Formula & System & Functional & Remark & Result \\
\hline
4H-SiC (P63mc) at a substitutional V doping level of 7.6×10²⁰/cm³ (1.56% of Si lattice sites) & dopants: neutral and periodic, site: quasi-cubic, neighbors: 4 C, lattice: undoped r2SCAN, site symmetry: m, SOC: off & TASK on r²SCAN geometries & not checked against measurements; another form is close in energy, and other methods may prefer it & computed mean energy of the second-lowest majority-spin impurity band in the gap (above the valence band edge) 1.91 eV; computed bottom of the second-lowest majority-spin impurity band in the gap (above the valence band edge) 1.88 eV; computed top of the second-lowest majority-spin impurity band in the gap (above the valence band edge) 1.94 eV; filling of the second-lowest majority-spin impurity band in the gap 0.0 %; share on V of the second-lowest majority-spin impurity band in the gap 85 %; share on V's neighbors of the second-lowest majority-spin impurity band in the gap 3 % \\
4H-SiC (P63mc) doped with beryllium to 3.0×10²¹ cm⁻³ (6.25% of the carbon sites) & charge-neutral periodic doping, quasicubic site bonded to 4 silicon atoms, cell fixed to the undoped r2SCAN lattice, dopant site symmetry 3m, no spin-orbit interaction & TASK on r²SCAN geometries & not checked against measurements; another form is close in energy, and other methods may prefer it; the valence band edge is ill-defined & computed mean energy of the second-lowest majority-spin impurity band in the gap (above the valence band edge) 0.94 eV; computed bottom of the second-lowest majority-spin impurity band in the gap (above the valence band edge) 0.48 eV; computed top of the second-lowest majority-spin impurity band in the gap (above the valence band edge) 2.26 eV; filling of the second-lowest majority-spin impurity band in the gap 81 %; share on Be of the second-lowest majority-spin impurity band in the gap 29 %; share on Be's neighbors of the second-lowest majority-spin impurity band in the gap 31 % \\
tungsten-doped rutile GeO$_2$ (P42/mnm), 4.17% Ge-site substitution, 1.5×10²¹ cm⁻³ & periodic neutral doping, host r2SCAN lattice, site symmetry 2/m 2/m 2/m, without spin-orbit coupling & TASK on r²SCAN geometries & not checked against measurements; another form is close in energy, and other methods may prefer it & computed mean energy of the second-lowest majority-spin impurity band in the gap (above the valence band edge) 3.07 eV; computed bottom of the second-lowest majority-spin impurity band in the gap (above the valence band edge) 3.03 eV; computed top of the second-lowest majority-spin impurity band in the gap (above the valence band edge) 3.11 eV; filling of the second-lowest majority-spin impurity band in the gap 100 %; share on W of the second-lowest majority-spin impurity band in the gap 70 %; share on W's neighbors of the second-lowest majority-spin impurity band in the gap 19 % \\
molybdenum-doped rutile GeO$_2$ (P42/mnm), 4.17% Ge-site substitution, 1.5×10²¹ cm⁻³ & neutral dopants on a regular lattice, r2SCAN cell of the dopant-free crystal, SOC off & HSE06 on r²SCAN geometries & not checked against measurements & computed mean energy of the second-lowest majority-spin impurity band in the gap (above the valence band edge) 1.96 eV; computed bottom of the second-lowest majority-spin impurity band in the gap (above the valence band edge) 1.93 eV; computed top of the second-lowest majority-spin impurity band in the gap (above the valence band edge) 1.98 eV; filling of the second-lowest majority-spin impurity band in the gap 100 %; share on Mo of the second-lowest majority-spin impurity band in the gap 68 %; share on Mo's neighbors of the second-lowest majority-spin impurity band in the gap 23 % \\